Simulation summary

Task: estimate the r2SCAN result for SrB2S3O13 (No. 62).
Answer: effective hole mass along the crystallographic c axis 3.7 mₑ and mh* along b 11 mₑ

Q: What does r2SCAN+U+rVV10 give for TiRbCs2Br6 (No. 59)?
A: The mh* along a is 4.3 mₑ, the mh* along b is 5.2 mₑ and the effective hole mass along the crystallographic c axis is 17 mₑ.

Task: estimate the r2SCAN+U result for Ba4Sr2La2Co4O15 (Cc).
Answer: hole mass along an axis tilted 9° from [10−1] 14 mₑ, mh* along b 22 mₑ and hole effective mass mh* at 22° from the (001) normal 29 mₑ

Q: What does r2SCAN give for TiTaP3O12 (No. 161)?
A: The effective hole mass parallel to the ab plane is 5.0 mₑ and the effective hole mass along the crystallographic c axis is 5.3 mₑ.

Q: What does r2SCAN give for BaLiClF2 (No. 63)?
A: The effective hole mass along the crystallographic c axis is 1.5 mₑ.

Q: What does r2SCAN+U give for K3VF6 (C2/m)?
A: The mh* along b is 43 mₑ and the mh* (13° from a) is 50 mₑ.

Q: What does r2SCAN+rVV10 give for InTeS (No. 14)?
A: The mh* along b is 0.17 mₑ, the effective hole mass along the crystallographic c axis is 0.57 mₑ and the mh* along a is 13 mₑ.

Task: estimate the r2SCAN+rVV10 result for Al2S2ICl (No. 8).
Answer: mh* along b 0.26 mₑ and effective hole mass along the crystallographic c axis 7.2 mₑ

Task: estimate the r2SCAN result for YZnPO (R-3m).
Answer: effective hole mass parallel to the ab plane 0.34 mₑ and effective hole mass along the crystallographic c axis 5.2 mₑ

Q: What does r2SCAN+U give for CaBi2FeO6 (R3)?
A: The effective hole mass parallel to the ab plane is 8.1 mₑ and the effective hole mass along the crystallographic c axis is 9.6 mₑ.

Q: What does r2SCAN+U give for CaMn2P4O14 (No. 1)?
A: The hole effective mass at 7° from the normal to the ac plane is 3.1 mₑ, the mh* (14° from a) is 8.4 mₑ and the hole effective mass mh* at 15° from the (001) normal is 16 mₑ.

Q: What does r2SCAN give for Y2ErLi3Se6 (No. 12)?
A: The out-of-plane hole effective mass (⊥ ab) is 0.36 mₑ, the mh* along a is 1.9 mₑ and the mh* along b is 1.9 mₑ.

Task: estimate the r2SCAN+rVV10 result for YPSe2S2 (P-1).
Answer: hole effective mass at 4° from the normal to the ac plane 1.4 mₑ, mh* (13° from a) 2.1 mₑ and hole effective mass mh* at 13° from the (001) normal 3.4 mₑ

Q: What does r2SCAN give for PN2H (No. 13)?
A: The hole effective mass at 2° from the c axis is 1.4 mₑ, the hole effective mass at 2° from the a* axis is 16 mₑ and the mh* along b is 21 mₑ.

Q: What does r2SCAN+rVV10 give for PNH3F5 (P21/c)?
A: The mh* (15° from a) is 45 mₑ.

Q: What does r2SCAN give for PdLiNa2F6 (No. 14)?
A: The mh* along b is 5.3 mₑ and the mh* along a is 8.4 mₑ.

Task: estimate the r2SCAN result for Np2ScLi3Se6 (No. 12).
Answer: mh* (9° from a) 0.60 mₑ, hole effective mass mh* at 9° from the (001) normal 1.8 mₑ and mh* along b 2.1 mₑ

Task: estimate the r2SCAN+U result for Fe2O9S2 (No. 12).
Answer: hole effective mass at 16° from the c axis 7.3 mₑ, mh* along b 8.0 mₑ and hole effective mass at 16° from the a* axis 21 mₑ

Task: estimate the r2SCAN+U result for CrZrNbO6 (P42nm).
Answer: effective hole mass parallel to the ab plane 5.8 mₑ and effective hole mass along the crystallographic c axis 11 mₑ

Q: What does r2SCAN give for CsAuI4O12 (No. 5)?
A: The mh* along a is 10 mₑ, the out-of-plane hole effective mass (⊥ ab) is 12 mₑ and the mh* along b is 21 mₑ.

Q: What does r2SCAN+rVV10 give for Zn3MgTe4 (No. 121)?
A: The effective hole mass parallel to the ab plane is 0.59 mₑ and the effective hole mass along the crystallographic c axis is 0.59 mₑ.

Task: estimate the r2SCAN+rVV10 result for AgY2LiTe4 (No. 10).
Answer: mh* along b 0.30 mₑ, hole effective mass at 2° from the c axis 0.35 mₑ and hole effective mass at 2° from the a* axis 0.73 mₑ

Q: What does r2SCAN+U give for K2MoF5 (C2/c)?
A: The mh* along b is 19 mₑ.

Q: What does r2SCAN+U+rVV10 give for Sr2CrO3Br (P4/nmm)?
A: The effective hole mass parallel to the ab plane is 2.5 mₑ.